Calculated properties

Task: estimate the HSE06 result for fluorite-type PtAl2 (uniaxial [111] strain of +2.4%, laterally clamped).
Answer: density of states within about 0.2 eV of the Fermi energy 0.341 states/eV per atom, average band velocity magnitude at E_F 11.61 10⁵ m/s, energy difference ΔE with respect to the unstrained lattice 7.200 meV atom⁻¹ and axial stress under uniaxial loading (tensile positive) 5.074 GPa